First-principles data

| crystal | system | method | remark | result |
|---|---|---|---|---|
| 4H-carborundum | Ga on the Si site, hexagonal Si site, spin moment 1 μB in charge state 0 and 0 μB in charge state -1 | hybrid DFT (HSE06) | such values missed their lab check | relaxation energy (charge 0, from the geometry of charge -1) 0.15 eV; Huang Rhys factor (charge 0, from the geometry of charge -1) 2.2; effective phonon energy (charge 0, along the 0/-1 configuration coordinate) 41 meV; relaxation energy (charge -1, from the geometry of charge 0) 0.31 eV; Huang Rhys factor (charge -1, from the geometry of charge 0) 4.4; effective phonon energy (charge -1, along the 0/-1 configuration coordinate) 58 meV |
| amorphous In-Ga-Zn-O (In:Ga:Zn = 2:1:1) | Ga atom (bonded to 4 O; 2.43 Å from the defect) at an O vacancy holding one H (charge +1; as H on metal; the missing O was bonded to 1 In and 2 Ga; nearest metals In at 1.9 Å, Ga at 2.4 Å, Ga at 2.7 Å, Zn at 3.2 Å and Zn at 3.3 Å) | LAK on r2SCAN geometries | such values missed their lab check; a learned potential made the glass | quadrupole coupling C_Q of ⁷¹Ga 30.9 MHz |
| product adduct in the gas-phase ligand-exchange reaction of AlH(CH₃)₂ with AlI₃ to give AlH(CH₃)I and Al(CH₃)I₂ | spin-zero state | PW6B95-D3(BJ)//ωB97X-D3(BJ) | not checked against measurements | enthalpy at 298 K relative to the separated reactants -152.6 kJ/mol |
| gaseous pentamethylcyclopentadiene (C5Me5H) | C atom (bonded to 3 H and C; C-C 1.49 Å; the lower in binding energy of 2 such; one of 2 alike), molecule in isolation | HSE06 ΔSCF on r2SCAN+rVV10 geometries | - | core-level C 1s binding energy (from the vacuum level, calibrated to one measured line) 290.36 eV; core-level C 1s binding-energy shift (relative to C bonded to 4 H in gaseous CH4) -0.48 eV |